{"formula": "amorphous mixed oxide of indium, gallium and zinc in the atomic proportions 3:2:1", "case": "In atom (neighbours O at 2.13, 2.14, 2.15 and 2.21 Å; nearest metal Zn at 3.13 Å; 2.16 Å from the defect) with the most spin in its sphere at an O vacancy with one H 3.1 Å away (charge 0; as H on metal; the missing O was bonded to 2 In and 2 Ga; the metals nearest to the vacant site are Zn at 2.2 Å, In at 2.2 Å, In at 2.3 Å, In at 2.5 Å and Ga at 3.6 Å)", "xc": "r²SCAN", "remark": "a learned potential made the glass; it may ionize in a larger cell; this form is never the stable one in HSE06", "s-projected atomic spin population (PAW sphere) [electrons]": 0.104, "p-orbital spin population in the atom's PAW sphere [electrons]": 0.052, "d contribution to the atomic spin moment inside the PAW sphere [electrons]": 0.005}
{"formula": "bixbyite In2O3", "sg": "Ia-3", "case": "N on O's site next to a vacancy of In, charge 0, spin 1, on the In site with 6 O at a mean 2.19 Å, about C1 symmetry, nucleus: In with 5 O at 2.13 to 2.17 Å and 1 N at 2.50 Å, 2.5 Å from the atom with the most spin", "xc": "DD-PBE0 on HSE06 geometries", "remark": "the isotropic part lacks core polarization", "¹¹⁵In isotropic hyperfine constant [MHz]": 73.2, "b(¹¹⁵In) (A∥ = a + 2b) [MHz]": 9.77}
{"formula": "CHC adsorbed on Al-terminated Ni2Al3(10-11)", "xc": "r2SCAN+rVV10//rev-vdW-DF2", "remark": "the same calculation in rev-vdW-DF2 missed its lab check", "reaction energy of formation from gaseous CH4 and gaseous H2 [eV]": 2.93}
{"formula": "Si0.5Ge0.5(100)-(2×1), with one F on each dimer atom", "case": "etch step F2(g) → F (on a further Ge) + F (on its neighbour Si and the site's own Ge), with the surface's Si-Ge (the named bond) parted (the first reaction of F2 near the Ge-Si back bond of (*Si)2(*SiF)GeF), near the site: one Si atom starts bonded to Si at 2.35, Ge at 2.39, Ge at 2.40, Ge at 2.40 Å, 1.22 nm² cell", "xc": "HSE06-D3(BJ)//r2SCAN+rVV10", "remark": "not checked against measurements; one random arrangement of the alloy", "pre-reaction adsorption energy, negative for a bound state [eV]": -0.04, "reaction energy relative to the separated reactants [eV]": -4.69}
{"formula": "bare (111)-oriented Ir", "case": "band of the Ir-H stretch of IrH bonded to 9 Ir and Si (one mode per cell) at the reacting site after the step SiH2Cl* → SiH2* + Cl* (earlier: SiH2Cl2 dissociates at its bond to Cl), 1.0 nm² surface cell", "xc": "GGA-PBEsol", "remark": "not checked against measurements; one H had left the Si atom beforehand, which the equation doesn't show; the product may have lower forms", "IR intensity per cell with the field normal to the surface [km/mol]": 0.5}
{"formula": "monoclinic ZrO2", "sg": "P21/c", "case": "Al on Zr's site next to F on O's site, charge +1, spin 1/2, on the O site with 3 Zr at a mean 2.09 Å, about C1 symmetry", "xc": "HSE", "remark": "a lower, rearranged state exists", "total spin population on the Al atoms [electrons]": 0.00, "total spin population on the F atoms [electrons]": 0.00, "total spin population on the O atoms [electrons]": 1.03, "total spin population on the Zr atoms [electrons]": -0.03}
{"formula": "Ti(0001) (clean surface)", "case": "ordered monolayer of the amine C4H11N (R-NH2 → RNH2*, R = butyl), surface density 4.49 molecules per nm², 1 in each cell", "xc": "BEEF-vdW on rev-vdW-DF2 geometries", "remark": "not checked against measurements; r2SCAN+rVV10's magnetism here may be an artefact", "substrate work function before coating [eV]": 4.53}
{"formula": "W(110) with 3.5×10¹⁴ F/cm² on its terrace", "case": "etch step *WOF3 + *F → WOF4(g) (the W is an adatom, and takes F from the terrace), 1.13 nm² supercell", "xc": "rev-vdW-DF2//r2SCAN+rVV10", "remark": "not checked against measurements; a higher saddle may lie on the way", "reverse barrier from the adsorbed products [eV]": 0.24}
{"formula": "monoclinic HfO2", "sg": "P21/c", "case": "W on Hf's site next to a vacancy of Hf, charge -1, spin 1/2, about C1 symmetry, nucleus: W with 7 O at 1.75 to 2.30 Å, part of the defect, 3.67 Å from the atom with the most spin", "xc": "HSE", "remark": "transition-metal guests' couplings missed their lab check; this charge is never the stable one; the PAW potential made test molecules' isotropic parts too large; the isotropic part lacks core polarization; in a test radical the isotropic part was over 25% off the all-electron value", "isotropic hyperfine parameter a for ¹⁸³W [MHz]": -0.47}
{"formula": "Mn solute at the Σ5(001) twist GB in bcc Mo", "case": "sitting substitutionally on Mo positions, solute excess counted as 1.01 solute atoms per nm²", "xc": "LDA", "remark": "the functionals differ on the solute's moment", "magnetic moment at the Mn solute site [Bohr magnetons]": 0.08}
{"formula": "a single Al adatom on Al(111) with Mo in a quarter of its top layer", "xc": "transition-state theory on r2SCAN+rVV10 with PBEsol's prefactor", "remark": "not checked against measurements; the saddle is unconfirmed; the slab's magnetism may be an artefact; the added element's arrangement is assumed", "hopping rate per path in the easiest direction at 25 °C [s⁻¹]": 22000, "hopping rate per path in the easiest direction at 100 °C [s⁻¹]": 960000, "hopping rate per path in the easiest direction at 250 °C [s⁻¹]": 7.2e+07, "hopping rate per path in the easiest direction at 400 °C [s⁻¹]": 7.8e+08}
{"formula": "Si on C's site near the interface of nitrided SiO2 on the polar faces of 4H-SiC", "case": "5.8 Å into the 4H-SiC from interface 2, the C face, (000-1), of 4H-SiC against nitrided SiO2, at a site bonded to 4 Si", "xc": "HSE", "remark": "one site in one model; one charge is only metastable; this method missed its lab check", "vertical (+2 → +1) level relative to the valence band maximum of 4H-SiC [eV]": 0.04, "relaxation energy after the vertical transition from charge +2 to +1 [eV]": 0.28, "1D configuration coordinate offset ΔQ, charge states +2/+1 [amu^½ Å]": 0.9}
{"formula": "amorphous In-Ga-Zn oxide (In:Ga:Zn = 1:3:6)", "case": "O atom (bonded to 1 In and 3 Zn; 2.58 Å from the defect) at interstitial H (charge -1; as H on metal; nearest metals Zn at 1.7 Å, Zn at 1.8 Å, Zn at 1.9 Å, Zn at 2.4 Å and Ga at 3.1 Å)", "xc": "LAK on r2SCAN geometries", "remark": "such values missed their lab check; a learned potential made the glass; usually not the lowest form at this charge; includes a lasting rearrangement of the glass", "¹⁷O quadrupole coupling C_Q (eQV_zz/h) [MHz]": 2.15}
{"formula": "amorphous mixed oxide of indium, gallium and zinc in the atomic proportions 1:1:2", "case": "O atom (bonded to 1 Ga and 2 Zn; 3.20 Å from the defect) at an O vacancy holding one H (charge +1; as H on metal; the missing O was bonded to 1 Ga and 2 Zn; nearest metals Ga at 1.9 Å, Zn at 1.9 Å, Zn at 2.5 Å, Ga at 3.3 Å and Zn at 3.4 Å)", "xc": "r²SCAN", "remark": "not checked against measurements; a learned potential made the glass; without the cell's charged background, about 0.2 eV higher per unit of positive charge; with the core hole its sign may differ", "initial-state ΔBE(O 1s) vs. the O mean in the defect-free film [eV]": -0.10, "initial-state ΔBE(O 1s) vs. the same atom without the defect [eV]": 0.11}
{"formula": "zinc-blende cadmium(II) telluride", "case": "sodium-for-cadmium substitution", "xc": "r2SCAN+rVV10", "Bader charge on Na for defect charge state q = -1 [e]": 0.81}
{"formula": "C", "sg": "Fd-3m", "case": "Cr on C's site, charge -1, 1 unpaired electron, no free-carrier scattering, 1e20 defects/cm³, 300 K, relaxation-time approximation", "xc": "r2SCAN + T-matrix and Boltzmann transport", "remark": "this method missed its lab check on dopants that give free carriers; leaves out scattering by the defect's spin or reorientation; rough, as its electronic state depends on the k-points", "frequency at which the cumulative κ_L reaches 50% of its total [THz]": 5.4, "phonon mean free path Λ corresponding to a normalized cumulative thermal conductivity of 50% [nm]": 710}
{"formula": "first transition state in the aqueous cleavage of the Si-Si bond of SiH(OSiH3)2-SiH3 (a cluster model of silicon's native oxide) by OH⁻ with N(CH3)4⁺", "case": "3 further explicit waters, etchant at 1 mol/L, its parts already together, associative path; at this point: Si-O forms and H transfer", "xc": "B3LYP-D4/C-PCM", "r(Si–Si_leaving) [Å]": 2.338, "magnitude of the imaginary vibrational frequency [cm⁻¹]": 683, "bond-forming Si–O distance [Å]": 2.623, "angle between the incoming and leaving groups at the reaction center [deg]": 74}
{"formula": "gas-phase electron-impact dissociative ionization e + WCl5(SH) → WCl5⁺ + SH + 2e", "xc": "CCSD(T)//ωB97X-D3(BJ)", "remark": "not checked against measurements; some of this molecule's thresholds have a large triples correction", "0 K thermochemical threshold energy [eV]": 10.04}
{"formula": "amorphous InGaZnO4 of low density (5.53 g/cm³)", "case": "Zn atom (bonded to 4 O; to 5 O without the defect; 3.27 Å from the defect) at an O vacancy with one H 2.6 Å away (charge -1; as H on metal; the missing O was bonded to 2 In and 1 Zn; the metals nearest to the vacant site are In at 1.5 Å, In at 1.9 Å, Zn at 3.3 Å, Zn at 3.4 Å and Zn at 3.5 Å)", "xc": "r²SCAN", "remark": "not checked against measurements; a learned potential made the glass; the structure isn't a minimum in HSE06; metals trap two of the electrons, and in HSE06 such forms are almost never as stable as charge +1; without the cell's charged background, about 0.2 eV higher per unit of positive charge; with the core hole its sign may differ", "initial-state ΔBE(Zn 1s) vs. the Zn mean in the defect-free film [eV]": 0.42, "initial-state ΔBE(Zn 1s) vs. the same atom without the defect [eV]": 0.42}
{"formula": "amorphous SiO2 surface with an OH density of 4.1 nm⁻²", "case": "etch step (*O)2Si(OH)2 + HF(g) → (*O)2SiF(OH) + H2O(g) (HF replacing OH), at one SiO₄ unit with initial-state Si–O distances of 1.60, 1.63, 1.64 and 1.64 Å, lateral cell area 1.45 nm²", "xc": "r2SCAN+rVV10", "remark": "one patch of a glass that a learned potential made; one site of one small amorphous model; the surface is metastable, as it has a lower form", "zero-point energy correction to the activation barrier, relative to the adsorbed state [eV]": -0.05, "zero-point correction to the adsorption energy before reaction [eV]": 0.08}
{"formula": "the reaction TaBr5* → TaBr4* + Br* on Al-terminated Al3Ta(110) precovered with 3.6 CH3CH(CH2)CH3 per nm²", "case": "1.4 nm² cell", "xc": "harmonic transition-state theory on RPBE//rev-vdW-DF2", "remark": "the layer rearranges into a higher form than its reference, and a lower one may exist; any barrier to entering the layer is left out; may be too fast, as any rise to the separated fragments isn't counted", "log10 of the reactive sticking coefficient at 300 °C, neglecting site blocking by the layer": -21.2}
{"formula": "tantalum(III) nitride (TaN)", "sg": "P-62m, #189", "case": "magnesium diffusion via vacancies, substitutional on the Ta site, paired with V_Ta", "xc": "RPBE on r2SCAN geometries", "remark": "not checked against measurements; may not be converged with the cell's size", "vacancy–solute binding energy, positive for attraction [eV]": -0.42}
{"formula": "wurtzite aluminium nitride", "case": "ruthenium interstitial, q = +2, defect density 1×10²⁰ cm⁻³, without phonon-carrier scattering, orientational average", "xc": "r2SCAN + T-matrix and Boltzmann transport", "remark": "this method missed its lab check on dopants that give free carriers; the defect's scattering is probably a little low", "lattice thermal conductivity reduction at 300 K [%]": 66, "300 K thermal resistivity rise due to defects [m K/kW]": 5.7}
{"formula": "gaseous SiH2(NSi2H6)", "case": "name: (disilylamido)dihydridosilicon", "xc": "binary-encounter-Bethe (BEB) theory on G0W0 levels//ωB97X-D3(BJ)", "remark": "not checked against measurements", "ionization rate constant K_iz for Maxwellian electrons at T_e = 2 eV [m³/s]": 5e-16, "ionization rate constant K_iz for Maxwellian electrons at T_e = 3 eV [m³/s]": 3.7e-15, "ionization rate constant K_iz for Maxwellian electrons at T_e = 5 eV [m³/s]": 2.3e-14, "ionization rate constant K_iz for Maxwellian electrons at T_e = 10 eV [m³/s]": 1.2e-13}